compound	symmetry	method	enthalpy of formation [eV atom⁻¹]
TiGa2Al2	I4/mmm	r²SCAN	-0.32
GdAg7ZnSn3Te4Se8	P1	r2SCAN+rVV10	-0.39
Cr2TiO8	P-3m1	r2SCAN+rVV10	-2.16
cubic As$_7$Ca$_2$I	P2$_1$3	r²SCAN	-0.64